Task: estimate the PBE result for tetragonal Ag$_2$PdO$_4$ (P4$_2$/mmc, no. 131) (no spin).
Answer: K$_0$ 132 GPa

Q: What does r2SCAN+U give for trigonal LiNiInF$_6$ (P321, no. 150)?
A: The theoretical E$_{gap}$ is 4.5 eV.

Q: What does r2SCAN+U give for monoclinic MnCrO$_2$(OH)$_2$ (Pc, no. 7)?
A: The calculated density is 4.46 g/cc.

Q: What does PBE give for tetragonal Cs$_3$FeBr$_5$ (I4/mcm, no. 140)?
A: The maximum magnetic moment on an individual atom is 3.31 μB, the saturation magnetization is 0.00 T and the min(E$_{non}$-FM) − E$_{FM}$ is -1 meV per magnetic atom.

Task: estimate the G0W0 from r2SCAN, before the exciton result for rhombohedral NaCdBr$_3$ (R$\bar{3}$, no. 148).
Answer: theoretical G0W0 band gap without excitonic effects 5.25 eV

Q: What does r2SCAN give for monoclinic FeTiSiO$_5$ (C2/c, no. 15)?
A: The spin polarisation of the current along its most favourable direction is 0.0 %, the max. AM spin splitting is 0.00 eV, the average altermagnetic spin splitting is 0.000 eV and the E(lowest non-altermagnetic order) − E(lowest altermagnetic order) is -4.7 meV per magnetic atom.

Task: estimate the r2SCAN result for tetragonal CuAl$_2$AsSe$_2$ (I$\bar{4}$m2, no. 119).
Answer: formation energy from the elements -0.7 eV per atom

Q: What does r2SCAN+rVV10 give for tetragonal NaFeVO$_4$ (I$\bar{4}$, no. 82)?
A: The total magnetic moment per atom is 0.0 μB per atom.

Task: estimate the r2SCAN+rVV10 result for tetragonal Bi$_2$Th$_3$O$_7$Se$_2$ (P4/nmm, no. 129).
Answer: calculated density 9.21 g/cc, decomposition energy (negative if stable) 18 meV/atom and cohesive energy (E$_{coh}$) 6.53 eV per atom

Q: What does PBE give for schreibersite (Fe$_2$NiP)?
A: The calculated density is 7.57 g/cc, the decomposition energy (negative if stable) is -1 meV/atom, the cohesive energy (E$_{coh}$) is 4.91 eV per atom and the Fermi-level density of states is 0.72 per eV per atom.

Task: estimate the r2SCAN result for orthorhombic Eu$_2$IrGa (Amm2, no. 38).
Answer: total magnetic moment per atom 3.6 μB per atom

Task: estimate the r2SCAN result for hexagonal KTl$_2$ (P6/mmm, no. 191).
Answer: calculated density 7.26 g/cc, cohesive energy (E$_{coh}$) 1.82 eV per atom and Fermi-level density of states 0.38 per eV per atom